First-principles data

When the arsenic–vacancy pair (E center) (V_Ge–As_Ge) in alpha-Ge (at the measured lattice, charge -2, spin 1/2, about Cs symmetry, nucleus: Ge with 4 Ge at 2.46 to 2.51 Å, 4.45 Å from the atom with the most spin, mean of 2 alike) is calculated with HSE06 (remark: probably depends on the cell's size; sensitive to the k-mesh; the isotropic part lacks core polarization), the principal ⁷³Ge hyperfine value (smallest in size) is -5.73 MHz, the principal ⁷³Ge hyperfine value (middle in size) is -5.78 MHz and the principal ⁷³Ge hyperfine value (largest in size) is -8.23 MHz.
When a substitutional rhodium impurity at the germanium site (Rh_Ge) in tetragonal GeO₂ (charge +1, spin 1, about D2h symmetry, nucleus: Ge with 6 O at 1.87 to 1.95 Å, 3.47 Å from the atom with the most spin, mean of 4 alike) is calculated with HSE06 (remark: the isotropic part lacks core polarization), the principal ⁷³Ge hyperfine value (smallest in size) is 0.92 MHz, the principal ⁷³Ge hyperfine value (middle in size) is 0.99 MHz and the principal ⁷³Ge hyperfine value (largest in size) is 1.01 MHz.
When a substitutional selenium impurity at the silicon site (Se_Si) in zinc-blende Si₀.₅Ge₀.₅ (an ordered alloy, charge +1, spin 1/2, about Td symmetry, nucleus: Ge with 4 Si at 2.40 Å, 3.78 Å from the atom with the most spin, mean of 12 alike) is calculated with HSE06 (remark: the isotropic part lacks core polarization), the principal ⁷³Ge hyperfine value (smallest in size) is -6.50 MHz, the principal ⁷³Ge hyperfine value (middle in size) is -6.79 MHz and the principal ⁷³Ge hyperfine value (largest in size) is -7.53 MHz.